indium aluminum antimonide In₂Al₅Sb₇ in Imm2, neutral antimony-site vacancy (V_Sb) (site 1 of 4), pure-element reservoirs, 28-atom supercell by DFT-LDA (remark: doubtful: it includes the strain energy of another functional's geometry) => ΔEf 2.83 eV
intermetallic Sc₅PdNi₄ in P4/mmm, neutral nickel-site vacancy (V_Ni) (site 2 of 2), simulation box of 40 atoms by r2SCAN meta-GGA => density of electronic states g(E) within roughly 0.4 eV on either side of the Fermi level 0.663 states/eV per atom
Sc2BiS in R-3m, Cl substituting for S, 1 in 7 by DFT-LDA (remark: doubtful: it includes the strain energy of another functional's geometry) => ΔE_sub 1.21 eV
tetraberyllium boride (Be₄B) in P4/nmm, (100) surface plane, film thickness 6.7 Å by r2SCAN+D3(BJ) => surface energy 2.49 J/m^2
intermetallic Pt₂NiZn (100) in I4/mmm, film thickness 9.7 Å by WC => net spin moment 0.24 μB per atom
Zr3Co2Ga4 in C2/m, (110) surface, 14.9 Å film by r2SCAN meta-GGA => surface energy 1.91 J/m^2
Hg2Zn2S3Se in Cm by r2SCAN+D4 (remark: doubtful: it includes the strain energy of another functional's geometry) => formation enthalpy -0.57 eV per atom
hexagonal GaTe in P63/mmc, Co substituting for Te, 1 in 16 by r2SCAN+D3(BJ) => net magnetic moment of the simulation cell (spin only) 1.042 μ_B, largest local magnetic moment (spin contribution) 1.730 μ_B